## PbS2 (space group P6_3mc, #186)
r2SCAN+rVV10 results
bulk modulus: 34 GPa

## YTiPt6 (space group P4/mmm)
MACE-MPA-0 (machine-learned potential) results
bulk modulus: 216 GPa